Calculated properties

heavily doped InGaZnO4 (R3m) in which 1.4×10²¹ vanadium atoms per cm³ replace 11.1% of the zinc atoms, non-SOC calculation, crystal with distinct Ga and Zn layers, ordered array of charge-neutral dopants, undoped lattice constants from r2SCAN by DFT-r2SCAN (remark: not checked against measurements) -> mean energy of the second-lowest majority-spin V d level in the conduction band above the valence band edge 4.21 eV, E_min − E_VBM of the second-lowest majority-spin V d level in the conduction band 4.06 eV, E_top of the second-lowest majority-spin V d conduction-band level − E_VBM 4.38 eV, occupation of the second-lowest resonant V d level in the conduction band, spin-majority channel 0.0 %, V projection of the second-lowest majority-spin V d-like band in the CB 72 %